First-principles data

When Mg4LiK3Te4Cl4 (space group P-43m) is calculated with r2SCAN+rVV10, the volume is 30.7 Å³ per atom.
We ran r2SCAN+rVV10 on Cu3Ga3Te4Se2 (space group C2) and found that its density is 5.90 g/cm³, its energy above competing phases is 17 meV/atom and its cohesive energy is 3.46 eV/atom.
We ran r²SCAN on InCuIrCoHf3Sb2 (space group P3m1) and found that its volume is 19.6 Å³ per atom.
We ran r²SCAN on In17Li3N18(130) (space group Cm) and found that its surface energy is 1.36 J/m².
We ran r²SCAN on MgCa3O (space group Pm-3m) and found that its surface energy of the lowest termination of the easiest face is 0.57 J/m² and its work function of the lowest termination of the easiest face is 2.84 eV.
We ran HSE06 on PuB2O6 (space group C2/c) and found that its theoretical band gap is 3.59 eV.
When Ti25N26 (space group R-3m) is calculated with r²SCAN, the volume is 9.5 Å³ per atom.
We ran r2SCAN+rVV10 on Be4PoTe3 (space group I-42m) and found that its bulk modulus is 59 GPa.
When CuGe2 (space group Cmcm) is calculated with r²SCAN, the density is 6.10 g/cm³, the energy above competing phases is 209 meV/atom, the cohesive energy is 3.68 eV/atom and the states at Fermi level is 0.24 per eV per atom.
We ran RPBE on the (001) surface of PdCu47Ge6 (space group P1) and found that its adsorption energy of H by RPBE is 0.39 eV, its adsorption energy of CO by RPBE is -0.45 eV and its adsorption energy of H less that of CO by RPBE is 0.84 eV.
When Be2GeSi7O18 (space group P1) is calculated with HSEsol, the energy of formation is -2.83 eV per atom.
When Ca11MoC24 (space group Pm) is calculated with r²SCAN (remark: the magnetic order is undecided), the net moment is 0.06 μB per atom.